We ran HSE06 on r2SCAN geometries on a Zn atom (bonded to 5 O; 3.37 Å from the defect) at interstitial H (charge -1; as H on metal; nearest metals Ga at 1.6 Å, Ga at 2.7 Å, Ga at 3.2 Å, Ga at 3.2 Å and Zn at 3.4 Å) in a-GaZnO (Ga:Zn = 5:1) (remark: such values missed their lab check; a learned potential made the glass; usually not the lowest form at this charge; includes a lasting rearrangement of the glass) and found that its electric quadrupole interaction constant C_Q(⁶⁷Zn) is 19.7 MHz.
When a Zn atom (bonded to 4 O at 1.88 to 2.10 Å) (the higher in coupling of 2 such) in a-GaZnO (Ga:Zn = 1:5) (defect-free, quenched sample 5) is calculated with LAK on r2SCAN geometries (remark: such values missed their lab check; a learned potential made the glass; the sign means little, as η is near 1), the electric quadrupole interaction constant C_Q(⁶⁷Zn) is 24.6 MHz.